Calculated properties

Within CCSD(T)//ωB97X-D3(BJ), gaseous Ni(PH3) (name: (phosphine)nickel) (remark: not checked against measurements) is found to have an anion vertical detachment energy (the anion is in loosely held pieces) of 1.32 eV. gaseous Se(OiPr)2 (name: diisopropoxoselenium) was studied in ωB97M-V//ωB97X-D3(BJ) (remark: not checked against measurements; spin-contaminated), where its anion vertical detachment energy equals 2.84 eV.